the potassium silver selenide KAg<sub>2</sub>Se<sub>2</sub> [I4/mmm] was studied in r²SCAN, where its mass density equals 5.54 g cm⁻³, its decomposition energy (negative if stable) equals 40 meV atom⁻¹ and its total DOS at the Fermi energy equals 0.70 per eV per atom.
Within r²SCAN, the hafnium nitride Hf<sub>3</sub>N<sub>4</sub> [C2/c] is found to have a mass density of 10.71 g cm⁻³, a decomposition energy (negative if stable) of 44 meV atom⁻¹ and a cohesive energy per atom of 7.29 eV/atom. When Hf3N4 (cubic (c-Hf3N4), I-43d) is measured, the density is 13.06 g/cm³.
Ta<sub>2</sub>Hf<sub>2</sub>Y<sub>3</sub>LaN<sub>10</sub> [P1] was studied in r²SCAN, where its mass density equals 8.84 g cm⁻³, its decomposition energy (negative if stable) equals 26 meV atom⁻¹ and its cohesive energy per atom equals 6.87 eV/atom.
the hafnium zirconium carbide HfZrC [R3m] was studied in r²SCAN, where its mass density equals 9.27 g cm⁻³, its decomposition energy (negative if stable) equals 36 meV atom⁻¹, its cohesive energy per atom equals 7.28 eV/atom and its total DOS at the Fermi energy equals 0.58 per eV per atom.
Hf<sub>2</sub>Sc<sub>3</sub>B<sub>4</sub>N<sub>3</sub> [P3m1] was studied in r²SCAN, where its mass density equals 7.49 g cm⁻³, its decomposition energy (negative if stable) equals 47 meV atom⁻¹, its cohesive energy per atom equals 6.91 eV/atom and its total DOS at the Fermi energy equals 0.12 per eV per atom.
Within r2SCAN+rVV10, InLiSeS [P-3m1] is found to have a mass density of 4.03 g cm⁻³, a decomposition energy (negative if stable) of 63 meV atom⁻¹ and a cohesive energy per atom of 3.52 eV/atom.
Hf<sub>5</sub>InB<sub>8</sub>Bi [P3m1] was studied in r²SCAN, where its mass density equals 11.13 g cm⁻³, its cohesive energy per atom equals 6.59 eV/atom and its total DOS at the Fermi energy equals 0.112 per eV per atom.
Na<sub>3</sub>Si<sub>2</sub>B<sub>6</sub> [P-3m1] was studied in r2SCAN+rVV10, where its mass density equals 2.16 g cm⁻³, its decomposition energy (negative if stable) equals 29 meV atom⁻¹ and its cohesive energy per atom equals 4.72 eV/atom.
the calcium cadmium oxide Ca<sub>3</sub>CdO<sub>4</sub> [I4/mmm] was studied in r2SCAN+rVV10, where its mass density equals 4.59 g cm⁻³, its decomposition energy (negative if stable) equals 0 meV atom⁻¹ and its cohesive energy per atom equals 5.22 eV/atom.
GaSeI [R3m] was studied in r2SCAN+D4, where its mass density equals 5.06 g cm⁻³ and its decomposition energy (negative if stable) equals 52 meV atom⁻¹. In the lab, GaSeI (phase not stated) shows a density of 4.23 g/cm³.
Hg<sub>2</sub>Mg<sub>2</sub>Ag<sub>3</sub>Tl<sub>5</sub>Na<sub>2</sub>S<sub>14</sub> [P2<sub>1</sub>] was studied in r²SCAN, where its mass density equals 5.24 g cm⁻³, its decomposition energy (negative if stable) equals 27 meV atom⁻¹ and its cohesive energy per atom equals 2.94 eV/atom.
intermetallic Y<sub>4</sub>Sc<sub>3</sub>Pd<sub>4</sub> [Cmc2<sub>1</sub>] was studied in r²SCAN, where its mass density equals 5.90 g cm⁻³, its decomposition energy (negative if stable) equals 114 meV atom⁻¹, its cohesive energy per atom equals 4.68 eV/atom and its total DOS at the Fermi energy equals 1.02 per eV per atom.
Within r²SCAN, Ti<sub>3</sub>AlZn<sub>3</sub>LaO<sub>12</sub> [R-3] is found to have a mass density of 5.50 g cm⁻³, a decomposition energy (negative if stable) of 307 meV atom⁻¹ and a cohesive energy per atom of 5.60 eV/atom.
LaPd6Sn [P4/mmm] was studied in r²SCAN, where its mass density equals 10.77 g cm⁻³, its decomposition energy (negative if stable) equals 33 meV atom⁻¹, its cohesive energy per atom equals 4.60 eV/atom and its total DOS at the Fermi energy equals 0.21 per eV per atom.
Within r²SCAN, SnRuCo<sub>2</sub>Zr<sub>4</sub>Sc<sub>8</sub>Si<sub>2</sub> [Immm] is found to have a mass density of 5.09 g cm⁻³, a cohesive energy per atom of 5.11 eV/atom and a total DOS at the Fermi energy of 0.436 per eV per atom.
Within r²SCAN, B1 ScP is found to have a mass density of 3.35 g cm⁻³, a cohesive energy per atom of 5.40 eV/atom and a total DOS at the Fermi energy of 0.103 per eV per atom. Experiment gives it a density of 3.365 g/cm³ (NaCl type, powder, x-ray density) and a cohesive energy of 1062 kJ/mol, or 5.503 eV per atom (heats of formation).